{"compound": "hexagonal Fe6AlGe", "space_group": "P-6m2", "method": "r²SCAN+rVV10", "N(E) within ~0.4 eV of E_F [states/eV per atom]": 0.572, "near-E_F spin polarization [%]": -36.03, "largest on-site spin moment [μB]": 2.643}
{"compound": "triclinic V9Te2Se6", "space_group": "P1", "method": "BEEF-vdW", "N(E) within ~0.4 eV of E_F [states/eV per atom]": 0.687}